DFT results

HfTiN2 (R-3m) was studied in DFT-r2SCAN, where its mean atomic volume equals 10.6 Å³/atom.
Within Boltzmann equation in r2SCAN+U, ZnMoO2 (P4_2/mmc) (temperature: 300) (remark: without scattering by spins) is found to have a r2SCAN+U direction-averaged lattice thermal conductivity κ_L at 300 K of 18.8 W/m·K, a lattice thermal conductivity along the least conductive direction at 300 K (BTE, r2SCAN+U) of 18.61 W/m·K and a ratio of maximum to minimum directional lattice thermal conductivity at 300 K from the Boltzmann transport equation with r2SCAN+U of 1.02.
MnBe2As2 (P-3m1) was studied in DFT-r2SCAN, where its formation enthalpy equals -0.26 eV atom⁻¹.
Hf2CN (R-3m) (spin-orbit: if heavy) was studied in Ziman's formula (on r2SCAN's electron-phonon coupling, with PBEsol's spin-orbit correction), where its temperature coefficient of the phonon-limited resistivity at 300 K (r2SCAN, with any spin-orbit correction) equals 0.457 % per K.